formula, space group, system, method, remark, result
rhombohedral IGZO, R3m, "boron-on-indium substitution (B_In), ordered supercell, q = +3, 1 unpaired electron, off-site B, no phonon–carrier scattering, 1×10²⁰ cm⁻³", HSE06 (partly with r²SCAN force constants) + T-matrix and Boltzmann transport, "the same calculation in r2SCAN missed its lab check on dopants that give free carriers; leaves out scattering by the defect's spin or reorientation; the real, disordered material conducts heat much less well", average defect scattering rate of 0.5 THz phonons from mass contrast alone 0.012 ns⁻¹; average defect scattering rate of 1 THz phonons from mass contrast alone 0.18 ns⁻¹; average defect scattering rate of 1.5 THz phonons from mass contrast alone 0.87 ns⁻¹; average defect scattering rate of 2 THz phonons from mass contrast alone 1.8 ns⁻¹; average defect scattering rate of 3 THz phonons from mass contrast alone 12 ns⁻¹; average defect scattering rate of 4 THz phonons from mass contrast alone 29 ns⁻¹
periclase (magnesium monoxide), -, "rhenium-on-magnesium substitution (Re_Mg), defect charge -1, concentration 1e20 cm⁻³, carrier-phonon scattering not included", PBEsol (partly with r²SCAN force constants) + T-matrix and Boltzmann transport, the same calculation in r2SCAN missed its lab check on dopants that give free carriers, average defect scattering rate of 2 THz phonons from mass contrast alone 12 ns⁻¹; average defect scattering rate of 3 THz phonons from mass contrast alone 500 ns⁻¹; average defect scattering rate of 4 THz phonons from mass contrast alone 170 ns⁻¹; average defect scattering rate of 6 THz phonons from mass contrast alone 45 ns⁻¹; average defect scattering rate of 8 THz phonons from mass contrast alone 25 ns⁻¹; average defect scattering rate of 12 THz phonons from mass contrast alone 20 ns⁻¹